DFT results

Calculations on 1T-PdSe2 (P-3m1) ([1-100] axis strained by +2%, remaining dimensions unchanged) with DFT-HSE06 yield a theoretical energy gap of 0.00 eV. Experiment gives unstrained PdSe2 (Pbca) a band gap of 0.4 eV (thermal gap). Calculations on ordered Cd0.5Zn0.5Se0.875Te0.125 (P3m1) with Stillinger-Weber (force field) yield a B0 of 60 GPa. Calculations on W2VSnS8 (P3m1) with PBEsol+DMFT yield a theoretical energy gap of 0.00 eV. Calculations on Si3Bi4 (P-43m) (at 2 gigapascals) with DFT-PBEsol yield an average volume per atom of 29.2 Å³ per atom. With DFT-PBEsol, we obtain for Bi2TeO6 (Cmce) (at 9 gigapascals) an average volume per atom of 12.5 Å³ per atom. Calculations on KFeO3 (Pm-3m) (in the KOsO3 lattice) with LAK yield a magnetization M of 0.94 μB per atom. With rMGGAC, we obtain for RbFeO6I (P312) (at 5 gigapascals) an onset energy of strong light absorption (abs. coeff. 10/μm) of 2.779 eV, a reflectance (589 nm) of 14.30 %, a refractive index at 589 nm of 2.217, an imaginary refractive index (589 nm) of 0.000, a refractive index at 193 nm of 1.425 and an imaginary refractive index (193 nm) of 0.869. Calculations on ScRh4In3 (Pmmm) with DFT-PBEsol yield a formation energy of -0.65 eV per atom. Calculations on CaPtO3 (P63mc) with DFT-PBEsol yield a lowest Γ-point phonon frequency excluding acoustic modes (imaginary reported as negative) of -186.7 cm^-1, a relative permittivity εr (electronic contribution, averaged over directions) of 4.848 and an isotropically averaged refractive index n(λ → ∞) of 2.202. Calculations on TaW2S2Se4 (P3m1) with HSE06+D3(BJ) yield a DOS within ~0.2 eV of EF of 0.229 states/eV per atom. Calculations on Co3Ni5Ge4 (P3m1) with DFT-PBEsol yield a formation energy of -0.28 eV per atom. With DFT-r2SCAN, we obtain for Cr3Ni (Pm-3n) ((001) biaxial strain, ε = +1%) a DOS within ~0.2 eV of EF of 1.423 states/eV per atom, an E_strain of 3.675 meV atom⁻¹ and a mean biaxial stress (tension positive) of 5.241 GPa.